{"compound": "Rh3In2Sb", "space_group": "Cmcm", "method": "DFT-r2SCAN", "colour CIELAB (L*)": 80, "colour CIELAB (a*)": -1, "colour CIELAB (b*)": 7, "colour CIELAB (C*)": 7}
{"compound": "Ba3MoO6", "space_group": "P21/c", "method": "DFT-r2SCAN", "elastic constant (C46) [GPa]": 11.4}